DFT results

r2SCAN on r2SCAN+rVV10 geometries run on clean Ru(0001), reacted MeCHO (split into C2H3O (on Ru) and H (on Ru)), adsorbed at a surface density of 0.99 × 10¹⁴ per cm² (remark: other products may be lower) finished: post-adsorption work function φ = 4.64 eV